First-principles data

harmonic transition-state theory on RPBE//rev-vdW-DF2 gives the SiI3CH2CHCH2* → CH2CHCH2* + SiI3* step on the Si-terminated IrSi(011) surface, indexed with b < a < c (remark: the reactant is unbound in this method, so this means little) a log10 of the forward rate coefficient in s⁻¹ at 200 °C of 6.4, a log10 of the forward rate coefficient in s⁻¹ at 300 °C of 7.7 and a log10 of the forward rate coefficient in s⁻¹ at 400 °C of 8.7. harmonic transition-state theory on RPBE//rev-vdW-DF2 gives the reaction MoOBr* → MoO* + Br* on Mo/N-terminated β-Mo2N(001) (remark: the saddle has no imaginary mode on a rigid slab) a log10 of the forward rate coefficient in s⁻¹ at 200 °C of 3.9, a log10 of the forward rate coefficient in s⁻¹ at 300 °C of 5.5, a log10 of the forward rate coefficient in s⁻¹ at 400 °C of 6.6 and a lg(k_rev/s⁻¹) at 300 °C, site-normalised, unit coverages of 12.2. harmonic transition-state theory on RPBE//rev-vdW-DF2 predicts that CO2* → CO* + O* on Ru(0001) at a CO precoverage of 9.8 nm⁻² (1.02 nm² cell) (remark: the barrier may be too high, as the path starts above the reactants' lowest state; the reactant is unbound in this method, so this means little) has a log10 of the forward rate coefficient in s⁻¹ at 200 °C of -0.9, a log10 of the forward rate coefficient in s⁻¹ at 300 °C of 1.2 and a log10 of the forward rate coefficient in s⁻¹ at 400 °C of 2.8. harmonic transition-state theory on rev-vdW-DF2 predicts that the reaction CNH2* → NH2* + C* on Si-terminated C54-TiSi2(111) (remark: this method missed its lab check on barriers) has a log10 of the forward rate coefficient in s⁻¹ at 200 °C of 7.9, a log10 of the forward rate coefficient in s⁻¹ at 300 °C of 8.8 and a log10 of the forward rate coefficient in s⁻¹ at 400 °C of 9.5. harmonic transition-state theory on r2SCAN+rVV10//rev-vdW-DF2 gives the surface reaction CNH2* → CNH* + H* on the Al-terminated γ-TiAl(110) surface (remark: the same calculation in rev-vdW-DF2 missed its lab check on barriers; the slab's lower magnetic state isn't used) a log10 of the forward rate coefficient in s⁻¹ at 200 °C of 1.2, a log10 of the forward rate coefficient in s⁻¹ at 300 °C of 3.3, a log10 of the forward rate coefficient in s⁻¹ at 400 °C of 4.8 and a lg(k_rev/s⁻¹) at 300 °C, site-normalised, unit coverages of -0.7. harmonic transition-state theory on optB88-vdW//rev-vdW-DF2 gives the surface reaction CH3C(CH3)(O)NC(CH3)N_ads → CH3C(CH3)NC(CH3)N_ads + O_ads on single-crystal Cu(111) (remark: the same calculation in rev-vdW-DF2 missed its lab check on barriers) a log10 of the forward rate coefficient in s⁻¹ at 200 °C of 5.4, a log10 of the forward rate coefficient in s⁻¹ at 300 °C of 6.7, a log10 of the forward rate coefficient in s⁻¹ at 400 °C of 7.7 and a lg(k_rev/s⁻¹) at 300 °C, site-normalised, unit coverages of 6.7. harmonic transition-state theory on rev-vdW-DF2 predicts that the reaction Ta(NH3)Br2* → Ta(NH3)Br* + Br* on N-terminated ε-TaN(10-11) (remark: this method missed its lab check on barriers) has a log10 of the forward rate coefficient in s⁻¹ at 200 °C of 11.7, a log10 of the forward rate coefficient in s⁻¹ at 300 °C of 11.9, a log10 of the forward rate coefficient in s⁻¹ at 400 °C of 12.0 and a lg(k_rev/s⁻¹) at 300 °C, site-normalised, unit coverages of 9.0. harmonic transition-state theory on r2SCAN+rVV10//rev-vdW-DF2 gives CH3NC* → CH2NC* + H* on Ru/Si-terminated RuSi(110) with the CsCl structure (remark: the same calculation in rev-vdW-DF2 missed its lab check on barriers) a log10 of the forward rate coefficient in s⁻¹ at 200 °C of -2.2, a log10 of the forward rate coefficient in s⁻¹ at 300 °C of -0.1, a log10 of the forward rate coefficient in s⁻¹ at 400 °C of 1.4 and a lg(k_rev/s⁻¹) at 300 °C, site-normalised, unit coverages of 7.6.